Computed values

| crystal | symmetry | system | functional | remark | result |
|---|---|---|---|---|---|
| sphalerite zinc telluride | - | interstitial cobalt atom | DFT-HSE06 | - | nearest-neighbour distance dNN of Co (neighbour: Zn), charge +1 2.70 angstrom; nearest-neighbour distance dNN of Co (neighbour: Zn), charge 0 2.51 angstrom; nearest-neighbour distance dNN of Co (neighbour: Zn), charge -1 2.41 angstrom |
| gaseous RhCl2Br | - | name: bromodichlororhodium | B2GP-PLYP-D3(BJ)//ωB97X-D3(BJ) | a ground state's spin is unsure | singlet–triplet electronic energy gap (ET − ES) 0.11 eV; singlet → quintet electronic energy change ΔE 0.41 eV |
| β-Si3N4 (0001) slab with 6.0 surface NH2 and 6.0 surface NH per square nanometer | - | etch step (*N)2SiF2 + NH3(g) → (*N)SiF2(NH2) + *NH (NH3 breaking the Si-N back bond; once the site has reacted with 1 HF; the site also has a dative bond to *NH2), in-plane supercell area: 1.50 nm2 | r2SCAN+rVV10 | not checked against measurements; other bonds change too | ΔE from the separated reactants to the product -0.62 eV; ΔE_rxn (separated reactants → product, most favourable site found) -0.67 eV |
| SiN:H (amorphous, H content 20 at.%, model Si44N62H26) | - | reaction Si-N + H2S → Si-SH + H-N of one molecule with one Si-N bond, at one 1.77 Å bond picked as typical, with the attacked Si bonded to 1 H and 3 N, and the leaving N to 3 Si at angles of 106° and 126° to the bond, with the molecule beside it, before it reacts | r2SCAN+rVV10 | the glass is a bond-switching model | Si–N distance (attacked atom to leaving atom) 1.78 angstrom; Si–S distance (attacked atom to the molecule's S) 3.93 angstrom; S(molecule)–H(transferred) distance 1.34 angstrom; distance of the transferred hydrogen atom from the leaving nitrogen atom 2.60 angstrom |
| SiCl2SiCl3(ads) → SiCl3(ads) + SiCl2(ads) on IrSi(011) with Si termination, axes b < a < c | - | - | r2SCAN+rVV10//rev-vdW-DF2 | the same calculation in rev-vdW-DF2 missed its lab check; the barrier may be too low, as DFT didn't follow the whole path | activation energy from the adsorbed reactant 0.55 eV |
| CH4 on Rh(111) with 6.0 preadsorbed CH3 per nm² | - | periodic surface cell of 1.01 square nanometres | rev-vdW-DF2 | the search may have missed a lower arrangement of the layer | total net Bader charge summed over the adsorbate atoms -0.02 e; ΔΦ_ads 0.01 eV; largest harmonic frequency of the adsorbed species 3047 cm⁻¹ |
| oxygen interstitial defect in a-Ga-Zn-O, Ga/Zn = 5/1 | - | at a site where it relaxes in charge state 0 to a peroxide ion, with O–Ga bonds of 2.06 and 2.07 Å on one O and 1.93 and 2.06 Å on the other | DFT-r2SCAN | a learned potential made the glass; not checked against measurements, and a related check on crystals missed; one site in one model | (0/2−) transition level above the valence band 0.71 eV |
| Si (Fd-3m) doped with 0.781 at.% substitutional Bi (3.9×10²⁰ cm⁻³) | - | regularly spaced neutral dopants, constrained to the pristine r2SCAN cell, no SO coupling | HSE06 on r2SCAN geometries | not checked against measurements | v_doped/v_undoped (band velocity at the Fermi surface, supercell folding corrected) 1; spectral weight of the unfolded band at the Fermi surface 85 %; Bi-projected weight of the band at EF 4.9 %; contribution of the replaced host atom to the band at the Fermi surface before doping 0.8 % |
| amorphous InGaZnO4 quenched at 3 K/ps | - | Zn atom (bonded to 4 O; to 5 O without the defect; 2.67 Å from the defect) at an O vacancy (charge 0; the missing O was bonded to 1 In, 1 Ga and 2 Zn; nearest metals In at 1.5 Å, Ga at 1.8 Å, Zn at 2.2 Å, Zn at 2.7 Å and Ga at 3.5 Å) | LAK on r2SCAN geometries | such values missed their lab check; a learned potential made the glass; includes a lasting rearrangement of the glass | ⁶⁷Zn NQCC (C_Q) 32.7 MHz |
| indium gallium oxide (amorphous, 1 In per 1 Ga) | - | O atom (bonded to 2 In and 1 Ga; 3.23 Å from the defect) at an O vacancy (charge +2; the missing O was bonded to 2 In and 1 Ga; nearest metals In at 2.2 Å, In at 2.2 Å, Ga at 2.3 Å, Ga at 3.5 Å and Ga at 3.5 Å) | DFT-r2SCAN | not checked against measurements; a learned potential made the glass; without the cell's charged background, about 0.2 eV higher per unit of positive charge; with the core hole its sign may differ | initial-state oxygen 1s core-electron binding energy minus its mean value in the film without defects 0.12 eV; defect-induced initial-state shift in the O 1s binding energy of the same atom 0.28 eV |
| Ga in place of one Mo atom 2.5 Å below the Mo(111) surface | - | - | BEEF-vdW on rescaled rev-vdW-DF2 geometries | the same calculation in rev-vdW-DF2 missed its lab check on pure metals | substitution energy E_sub with GaH3 gas minus 3/2 H2 as the Ga reservoir and solid Mo as the Mo reservoir -0.95 eV; seg. energy (ref. like site at depth 5.2 Å, negative favors this site) 0.07 eV |
| the reaction SiClOH* → SiOH* + Cl* on Si-terminated hexagonal MoSi2(10-11) | - | - | optB88-vdW//rev-vdW-DF2 | the same calculation in rev-vdW-DF2 missed its lab check | activation energy from the adsorbed reactant 0.41 eV |
| 3C-silicon carbide | F-43m, #216 | tin substituting for silicon, neutral, defect concentration 1 × 10²⁰ cm⁻³ | r2SCAN + T-matrix and Boltzmann transport | this method missed its lab check; may not be converged in the phonon mesh | phonon thermal conductivity at 300 K with mean free paths limited to 20 nm by boundary scattering 30.9 W m⁻¹ K⁻¹; phonon thermal conductivity at 300 K with mean free paths limited to 100 nm by boundary scattering 68.2 W m⁻¹ K⁻¹; phonon thermal conductivity at 300 K with mean free paths limited to 1000 nm by boundary scattering 108 W m⁻¹ K⁻¹ |
| an O vacancy with added 2 F near the interface of amorphous HfO2 on amorphous In3GaZn2O8 | - | 0.1 Å into the amorphous HfO2 from interface 1 | DFT-HSE06 | one site in one model; a lower structure may be missing; not checked against measurements | defect passivation energy, F2 molecule reference, mid-gap Fermi level of amorphous In3GaZn2O8 (negative = energy released) -4.93 eV; passivation reaction energy (negative if exothermic) from 2 HF, releasing H2, Fermi level at mid-gap of amorphous In3GaZn2O8 0.88 eV |
| wurtzite GaN with 41.7% Sc on the cation sublattice | - | (0001) film under +1% biaxial strain, one quasirandom Ga28Sc20N48 supercell, lowest of the unconstrained polarization-reversal paths found, 48 f.u. reversed | r2SCAN+rVV10 | - | transition-state volume per cation 25.19 Å3; c/a ratio in the transition-state geometry 1.525; calculated bandgap (at the transition state) 2.6 eV |
| amorphous SiO2 with a surface OH concentration of 4.1 × 10¹⁴ cm⁻² | - | etch step (*O)2SiF(OH) + HF(g) + H2O(g) → (*O)2SiF2 + H2O(g) + H2O(g) (HF replacing OH, with H2O as the proton's relay), bonded neighbors of one Si in the initial state: F (1.59 Å), O (1.59 Å), O (1.61 Å), O (1.63 Å), lateral cell area 1.45 nm² | ωB97M-V//r2SCAN+rVV10 with a CCSD(T) cluster correction | not checked against measurements; one patch of a glass that a learned potential made; one site of one small amorphous model; the reference surface relaxed to a lower form; the surface is metastable, as it has a lower form | co-adsorption energy of both molecules before reaction (negative if bound) -1.16 eV; overall reaction energy, separated reactants to separated products -0.28 eV |
| h-boron nitride | - | calcium substituting for boron | r2SCAN+rVV10 | - | QTAIM charge of the Ca atom with the defect in the +1 charge state 1.53 e; QTAIM charge of the Ca atom with the defect in the 0 charge state 1.48 e; QTAIM charge of the Ca atom with the defect in the -1 charge state 1.43 e |
| interstitial H near the interface of h-BN on monolayer MoS2 | - | 3.6 Å into the h-BN from interface 2, bonded to 1 N at charge +1, bonded to 2 B at charge -1 | TASK | one site in one model; includes a wider rearrangement of the stack; not converged with the cell's size; the same calculation in HSE06 missed its lab check | spacing of the (q/q−1) and (q+1/q) charge transition levels, U_eff = ε(q/q−1) − ε(q+1/q), at q = 0 -1.74 eV |
| a free-standing (100) film of 6 cation layers cut from non-polar orthorhombic (Pbcn) HfO2 | - | indexed on a 4.9 × 5.7 × 5.2 Å cell, with 1 × (O replaced by 2 F) on each face per 30 Å² cell | one-shot HSE06 on r2SCAN+rVV10 orbitals and geometries | not checked against measurements | γ_surf (mean of both faces, relative to the crystal and free HF and H2O at 0 K) 0.5 J/m2; formation energy relative to bulk monoclinic P21/c and gas-phase HF and H2O at 0 K 210.9 meV per cation; relative energy of the parent bulk polymorph, referenced to bulk monoclinic P21/c 65.4 meV per cation; energy of the exchange reaction between the bare film and HF, evolving H2O, per O replaced by 2 F (negative if exothermic) -2.740 eV; change in ionization potential relative to the bare film (from the bulk VBM, averaged over both surfaces) 0.72 eV |
| gas-phase reaction [Ca(Me-amd)2]2 → 2 Ca(Me-amd)2 | - | Me-amd: N,N'-dimethylacetamidinato | a collision-limit estimate on PBE0-D3(BJ) | not checked against measurements | upper-limit estimate of log10(k∞ / s⁻¹) at T = 200 °C -0.1; upper-limit estimate of log10(k∞ / s⁻¹) at T = 300 °C 3.3; upper-limit estimate of log10(k∞ / s⁻¹) at T = 400 °C 5.7 |
| clean Cu(111) | - | reaction RuO4 → RuO3* + O* at a full inhibitor layer of butanethiol (bound by BuSH → C4H9S* + ½ H2; 6.1 per nm²), 10 Pa gas pressure, 1.48 nm² cell | transition-state theory on rev-vdW-DF2//r2SCAN+rVV10 | not checked against measurements; from a constrained structure, not a true saddle; includes a rearrangement of the surface; the adsorbed precursor is ionized, so this holds only at about one per cell; the inhibitors move aside, over an unknown barrier; the top may be a constrained point on the way into the layer; with estimated vibrations | lg(r_net / s⁻¹) per site, competing pathways excluded, T = 150 °C -8.9; lg(r_net / s⁻¹) per site, competing pathways excluded, T = 250 °C -7.0; lg(r_net / s⁻¹) per site, competing pathways excluded, T = 350 °C -5.7 |
| clean Ir(111) | - | N atom (in NH2; bonded to 2 H, and to 2 Ir of the surface; one of 2 alike) of the adsorbed product of the step N2H4 → NH2* + NH2* (N2H4 dissociates at its N-N bond), adsorption density 0.98 nm⁻² | PBEsol ΔSCF on r2SCAN+rVV10 geometries | the product may have lower forms | Fermi-referenced N 1s XPS binding energy calibrated to a single measured peak 398.75 eV |
| an adlayer of CH3CH(CH2)CH3 on Al/Rh-terminated RhAl(110) | - | 1.01 nm² cell | optB88-vdW//rev-vdW-DF2 | not checked against measurements; the surface itself rearranges; at best metastable in rev-vdW-DF2; a forced packing, past saturation | E_f per adsorbate at 7.9 nm⁻² (average, referenced to CH4(g) and H2(g)) 4.77 eV |
| hydrogenated a-C containing 36 atom % H (C96H54 supercell) | - | one HF molecule, in the bottleneck ring (26 C) of one supercell, centered 1.44 Å from the nearest atom of the undistorted network, nearest contact 1.64 Å (H–C) | r2SCAN on r2SCAN+rVV10 geometries | not checked against measurements; the glass is a bond-switching model | ETS − E_gas for permeation (TS: highest point of the easiest path through the glass, gas: free-gas reference state) 0.96 eV; migration energy Em (deepest site to the peak of the lowest-barrier path across the glass) 1.28 eV |